GaAs (gallium(III) arsenide), complex formed by a Te dopant on an As site and antisite As on the Ga sublattice, charge 0, spin 1/2, about C3v symmetry, nucleus: As with 3 Ga at 2.44 to 2.45 Å and 1 As at 2.51 Å, 2.51 Å from the atom with the most spin, mean of 3 alike; r²SCAN on HSE06 geometries (remark: the isotropic part lacks core polarization; in a test radical the isotropic part was over 25% off the all-electron value); isotropic hyperfine coupling to arsenic-75 126 MHz; ⁷⁵As dipolar hyperfine coupling A_dip (A∥ = A_iso + 2A_dip) 32.3 MHz